[r²SCAN] Al5Ir6Nb (Immm, No. 71): electrons per atom (filled shells, Nb 4d) = 4.0, band centre from the Fermi level (filled shells, Nb 4d) = -4.41 eV, electrons per atom (filled shells, Ir 5d) = 8.1, band centre from the Fermi level (filled shells, Ir 5d) = -3.71 eV, electrons per atom (filled shells, Al 3p) = 2.2, band centre from the Fermi level (filled shells, Al 3p) = -5.11 eV
[r²SCAN+U] TiMg30SrO32 (P4/mmm, No. 123): electrons per atom (filled shells, Ti 3d) = 2.7, band centre from the valence band top (filled shells, Ti 3d) = -1.77 eV, electrons per atom (filled shells, O 2p) = 5.5, band centre from the valence band top (filled shells, O 2p) = -5.75 eV
[r²SCAN] In4AuY5 (P4/mmm, No. 123): electrons per atom (filled shells, Y 4d) = 2.1, band centre from the Fermi level (filled shells, Y 4d) = -2.13 eV, electrons per atom (filled shells, Au 5d) = 9.6, band centre from the Fermi level (filled shells, Au 5d) = -5.18 eV, electrons per atom (filled shells, In 5s) = 1.2, band centre from the Fermi level (filled shells, In 5s) = -5.83 eV
[r²SCAN] LiKN2H4S2O6 (P21, No. 4): electrons per atom (filled shells, K 3p) = 6.0, band centre from the valence band top (filled shells, K 3p) = -10.76 eV, electrons per atom (filled shells, N 2p) = 4.3, band centre from the valence band top (filled shells, N 2p) = -4.08 eV, electrons per atom (filled shells, H 1s) = 0.5, band centre from the valence band top (filled shells, H 1s) = -6.78 eV
[r²SCAN] Bi2ZnTi8 (C2/m, No. 12): electrons per atom (filled shells, Bi 6p) = 3.8, band centre from the Fermi level (filled shells, Bi 6p) = -3.50 eV
[r²SCAN] AuCu6Rh (P4/mmm, No. 123): electrons per atom (filled shells, Rh 4d) = 8.6, band centre from the Fermi level (filled shells, Rh 4d) = -2.09 eV, electrons per atom (filled shells, Cu 3d) = 9.8, band centre from the Fermi level (filled shells, Cu 3d) = -2.56 eV, electrons per atom (filled shells, Au 5d) = 9.7, band centre from the Fermi level (filled shells, Au 5d) = -5.11 eV
[r²SCAN+rVV10] PaCd2Tl3Se6 (C2/m, No. 12): electrons per atom (filled shells, Tl 6s) = 1.9, band centre from the valence band top (filled shells, Tl 6s) = -4.37 eV, electrons per atom (filled shells, Tl 6p) = 1.0, electrons per atom (filled shells, Cd 4d) = 10, band centre from the valence band top (filled shells, Cd 4d) = -8.19 eV, electrons per atom (filled shells, Pa 6d) = 2.7
[r²SCAN+rVV10] Gd2BaS4 (Pnma, No. 62): electrons per atom (filled shells, Ba 5p) = 6.0, band centre from the valence band top (filled shells, Ba 5p) = -11.93 eV, electrons per atom (filled shells, Gd 5d) = 1.8, electrons per atom (filled shells, Gd 4f) = 7.1, band centre from the valence band top (filled shells, Gd 4f) = -3.96 eV, electrons per atom (filled shells, S 3p) = 4.9
[r²SCAN] Cm5Tc2O12 (C2/m, No. 12): electrons per atom (filled shells, O 2p) = 4.8, band centre from the valence band top (filled shells, O 2p) = -3.59 eV
[r²SCAN] BaLaMg2Rh (P4/mmm): electrons per atom (filled shells, Ba 5p) = 5.9, band centre from the Fermi level (filled shells, Ba 5p) = -14.49 eV, electrons per atom (filled shells, La 5d) = 2.8, band centre from the Fermi level (filled shells, La 5d) = -1.82 eV, electrons per atom (filled shells, La 4f) = 0.3, band centre from the Fermi level (filled shells, La 4f) = -1.67 eV
[r²SCAN] CuNiCo (P3m1, No. 156): electrons per atom (filled shells, Co 3d) = 7.7, band centre from the Fermi level (filled shells, Co 3d) = -2.91 eV, electrons per atom (filled shells, Ni 3d) = 8.8, band centre from the Fermi level (filled shells, Ni 3d) = -2.19 eV, electrons per atom (filled shells, Cu 3d) = 9.8, band centre from the Fermi level (filled shells, Cu 3d) = -3.12 eV
[r²SCAN+rVV10] C4H2KN5O6 (P21/c, No. 14): electrons per atom (filled shells, N 2p) = 2.4, band centre from the valence band top (filled shells, N 2p) = -6.59 eV, electrons per atom (filled shells, H 1s) = 0.5, band centre from the valence band top (filled shells, H 1s) = -7.55 eV
[r²SCAN+rVV10] SnFrAs (P63mc, No. 186): electrons per atom (filled shells, As 4p) = 3.8, band centre from the valence band top (filled shells, As 4p) = -2.70 eV
[r²SCAN] Cu3AgAl2 (C2/c): electrons per atom (filled shells, Cu 3d) = 9.7, band centre from the Fermi level (filled shells, Cu 3d) = -3.53 eV, electrons per atom (filled shells, Ag 4d) = 9.7, band centre from the Fermi level (filled shells, Ag 4d) = -6.36 eV, electrons per atom (filled shells, Al 3p) = 2.7, band centre from the Fermi level (filled shells, Al 3p) = -4.20 eV
[r²SCAN] AuSc4C3 (P63/mmc, No. 194): electrons per atom (filled shells, Sc 3d) = 1.7, electrons per atom (filled shells, Au 5d) = 9.7, band centre from the Fermi level (filled shells, Au 5d) = -4.54 eV, electrons per atom (filled shells, C 2p) = 3.4, band centre from the Fermi level (filled shells, C 2p) = -1.32 eV
[r²SCAN] Ba2Ag5In5 (Pmmm): electrons per atom (filled shells, Ba 5p) = 6.0, band centre from the Fermi level (filled shells, Ba 5p) = -14.04 eV, electrons per atom (filled shells, Ag 4d) = 9.8, band centre from the Fermi level (filled shells, Ag 4d) = -4.99 eV, electrons per atom (filled shells, In 5s) = 1.4, band centre from the Fermi level (filled shells, In 5s) = -5.53 eV